Compound, Case, Method, Remark, Result
"fluorinated anatase TiO2(101) slab with 5.2 terminal F nm⁻² and 5.2 bridging F nm⁻², in which 5.2 O nm⁻² have been exchanged, each for 2 F", 1.16 nm² supercell, r²SCAN+rVV10, "a rebuilt layer, which a real surface needn't reach; from a provisional projection", mean ICOHP of the intact back bonds to O before the modification (surface Ti bonded to 1 F of the added atoms) -4.30 eV; mean ICOHP of the intact back bonds to O after the modification (surface Ti bonded to 1 F of the added atoms) -4.39 eV
"initially bare α-Al2O3(1-102), after replacing 1.6 O per nm² by 2 F each", 1.22 nm² cell, r²SCAN+rVV10, "a rebuilt layer, which a real surface needn't reach; from a provisional projection", mean ICOHP of the intact back bonds to O before the modification (surface Al bonded to 1 F of the added atoms) -4.61 eV; mean ICOHP of the intact back bonds to O after the modification (surface Al bonded to 1 F of the added atoms) -4.99 eV
5.6 HCl/nm² adsorbed on hydroxylated monoclinic ZrO2(001) with an initial bridging-OH coverage of 7.5 nm⁻², 1.07 nm² supercell, r²SCAN+rVV10, "a rebuilt layer, which a real surface needn't reach; from a provisional projection", mean ICOHP of the intact back bonds to O before the modification (surface Zr bonded to 1 Cl of the added atoms) -4.04 eV; mean ICOHP of the intact back bonds to O after the modification (surface Zr bonded to 1 Cl of the added atoms) -4.20 eV